At the r2SCAN+rVV10 level, Zn(iPr)2 adsorbed on α-cristobalite SiO2(101) with 4.9 single silanols per nm² (coverage 0.61 per nm², intact) shows a net Bader charge on the adsorbate of 0.02 e and a vacuum level shift on adsorption of -0.05 eV. According to RPBE//rev-vdW-DF2, the reaction CH3C* → CH2C* + H* on Si-terminated NbSi2(10-12) (remark: the barrier may be too low, as DFT didn't follow the whole path) has an activation barrier from the adsorbed reactant of 1.00 eV. At the r2SCAN+rVV10 level, a C atom (in C14H16Ru; bonded to H, 2 C and Ru, and to Ru of the surface) of reacted Ru(EtCp)2 (split into C14H16Ru (on Ru) and 2 × H (on Ru)) on clean Ru(0001) (coverage 0.99 per nm²) (remark: other products may be lower) shows a bond length C-H of 1.12 Å, a shortest bond length C-C of 1.43 Å, a longest bond length C-C of 1.45 Å, a bond length C-Ru of 2.20 Å, a bond length C-Ru (to the surface) of 2.46 Å and a height above the adsorbate-free surface's top heavy atom of 2.4 Å. At the HSE06 on r2SCAN geometries level, an H atom (neighbours Ga at 1.55 Å (which has 4 O); nearest O at 2.61 and 2.65 Å) at an O vacancy holding one H (charge 0; as H on metal; the missing O was bonded to 3 Ga; nearest metals Ga at 1.7 Å, Ga at 1.9 Å, Ga at 2.5 Å, Ga at 3.3 Å and Ga at 3.3 Å) in amorphous Ga2O3 (remark: not checked against measurements; a learned potential made the glass; this form is never the stable one in HSE06) shows an isotropic ¹H hyperfine coupling of 101 MHz, a principal ¹H hyperfine value (smallest in size) of 94.0 MHz, a principal ¹H hyperfine value (middle in size) of 97.0 MHz and a principal ¹H hyperfine value (largest in size) of 112 MHz. According to PBEsol on HSE06 geometries, a substitutional N impurity at the O site neighboring a substitutional N impurity at the O site in monoclinic hafnium(IV) oxide (No. 14) (charge +1, spin 1/2, on the O site with 3 Hf at a mean 2.08 Å and the O site with 3 Hf at a mean 2.08 Å, about C1 symmetry, nucleus: Hf with 6 O at 2.04 to 2.26 Å and 1 N at 2.19 Å, 3.04 Å from the atom with the most spin) (remark: the isotropic part lacks core polarization) has an isotropic ¹⁷⁷Hf hyperfine coupling a of 81.0 MHz and an axial ¹⁷⁷Hf hyperfine coupling b (A∥ = a + 2b) of 6.84 MHz. According to r²SCAN, an O atom (bonded to 1 In and 2 Ga at 1.86 to 2.22 Å) in amorphous InGaZnO4 (cooled at 270 K/ps) (defect-free, quenched sample 4) (remark: such values missed their lab check; a learned potential made the glass) has a quadrupole coupling C_Q of ¹⁷O of 5.22 MHz and a field-gradient asymmetry η of 0.78. At the HSE06 level, an O vacancy with added H near the interface of amorphous SiO2 on amorphous InGaZnO4 (model 2) (0.5 Å into the amorphous SiO2 from interface 2) (remark: one site in one model; includes a wider rearrangement of the stack; not checked against measurements) shows a binding energy (positive if bound) relative to a free H atom (Fermi level at the CBM of amorphous InGaZnO4) of 3.47 eV. At the ωB97X-D3(BJ) level, gaseous Mg(vinyl)Cl⁻ (doublet, anion of: chloro(vinyl)magnesium) shows a zero-point energy of 1.123 eV, a lowest harmonic wavenumber of 45 cm-1 and a highest harmonic wavenumber of 3116 cm-1. According to RPBE//rev-vdW-DF2, cyclo[CH(O)CHCHCHCHCH]* → cyclo[CCHCH(O)CHCHCH]* + H* on Ir(111) (remark: not checked against measurements) has a reaction energy (each species adsorbed separately) of 0.60 eV. According to LDA on r2SCAN+rVV10 geometries, an orthorhombic (Pca2_1) Hf0.5Zr0.5O2(001) ferroelectric capacitor with Ir(110) electrodes at zero bias (8 cation planes thick, ordered alloy, fcc Ir strained to fit the film, abrupt single-domain model, polarization counted from cubic fluorite) (remark: the same calculation in HSE06 missed its lab check) has an electron barrier (interface that the polarization points away from) of 1.91 eV, an electron barrier (interface that the polarization points toward) of 2.00 eV, a hole barrier (interface that the polarization points away from) of 2.08 eV and a hole barrier (interface that the polarization points toward) of 1.99 eV. At the r²SCAN level, C on the Si site neighboring a substitutional P impurity at the Si site in 4H-carborundum (No. 186) (4H polytype, charge +1, C1 symmetry, local vibrational mode: the 5th highest of 7, mostly of atoms other than the defect's C and P, in a phonon gap) (remark: its lab check passed, but had no case like this) shows a harmonic wavenumber of 694 cm-1 and a harmonic wavenumber (¹³C in place of ¹²C at the defect's C) of 692 cm-1. According to r2SCAN+rVV10 on rev-vdW-DF2 geometries, an ordered monolayer of the alkene C12H7F17 (Si-H* + R-CH=CH2 → Si-CH2CH2R*, R = 1H,1H,2H,2H-perfluorodecyl) on Si(111), with one H on each top Si atom (3.13 molecules per nm², 2 per cell) (remark: this kind of calculation missed its lab check; such changes were mostly too negative) has a change in work function on coating (the step in the vacuum level, with no band bending) of 0.69 eV. According to rev-vdW-DF2, *CH3CH + *O → *CH2CH + *OH on Rh(211) has a C-H distance in the transition state (breaking bond) of 1.36 Å, a H-O distance in the transition state (forming bond) of 1.26 Å, a magnitude of the transition state's imaginary frequency (rigid slab) of 1408 cm-1, a net Bader charge on the adsorbate in the transition state of -0.76 e and a zero-point correction to the forward barrier of -0.16 eV. At the DD-PBE0 level, N on O's site in amorphous In-Ga-Zn oxide (In:Ga:Zn = 1:3:2) (at an O site originally bonded to Ga at 1.86 Å, Ga at 1.87 Å, Ga at 2.19 Å, In at 2.30 Å, Fermi level at the conduction band minimum, against ½N2 and ½O2) (remark: a learned potential made the glass; not checked against measurements, and a related check on crystals missed; a single hole may be bound too weakly; one site in one model) shows a formation energy (charge 0) of 4.97 eV. According to r2SCAN+rVV10, Cu_6 cluster on Ge(100)-(2×1) with H on both dimer atoms, one apiece (lowest form found, unreacted with the surface) (remark: this method missed its lab check; a larger cell may hold a lower, longer shape; rests on an intact structure that is metastable against reacting with the surface) has an energy per atom relative to the bulk metal of 1.30 eV, a binding energy per atom against free atoms (positive if bound) of 2.83 eV, an energy to split into adsorbed clusters of 4 and 2 atoms of 1.37 eV and an energy to split into adsorbed clusters of 3 and 3 atoms of 1.57 eV. According to r2SCAN+rVV10, the reaction IiPr → C9H15N2* + H* (by C-H scission; IiPr = 1,3-diisopropylimidazol-2-ylidene) on bare Mo(110) (1.12 nm² cell) (remark: this method missed its lab check on barriers) has an activation barrier (from the adsorbed state) of 0.76 eV and a transition-state energy (relative to the separated reactants) of -3.10 eV.